gaseous W4Cl16S4, from the crystal with space group P21/c, 2 formula units per primitive cell / rev-vdW-DF2 / lowest vibrational frequency in the harmonic approximation: 3 cm-1